Simulation summary

1. Zn2SiO4 in Pbam, (010) surface, 14.0 Å film: PBE+D3(BJ) (remark: doubtful: it includes the strain energy of another functional's geometry) surface formation energy 1.33 J m-2
2. Ag1 Pd2 Ti1 in Pmmn, No. 59, (100) surface, slab thickness = 4.6 Å: EAM (force field) surface formation energy 1.36 J m-2